Computed values

BEEF-vdW gives Bi5In2Ni4Sn (space group P-42m, #111) (remark: doubtful: it includes the strain energy of another functional's geometry) an enthalpy of mixing ΔH_mix from the P42/mcm end members Ni2InSn3 and Ni2InBi3 of 15.99 meV per atom.

HSE06 gives C2PS3Y6 (space group C2/m, #12) a calculated band gap of 0.00 eV.

r2SCAN predicts that a neutral vacant Se site (next to 4 Hg) in Cd3Hg3S4Se2 (space group P3m1, #156) (36 atoms per supercell, pure elements as reference) has a formation energy E_f of 1.59 eV.

vdW-DF2 gives a neutral vacant Rh site in B2 GaRh (supercell of 32 atoms, under rhodium-rich conditions) (remark: doubtful: it includes the strain energy of another functional's geometry) a formation energy E_f of -0.14 eV.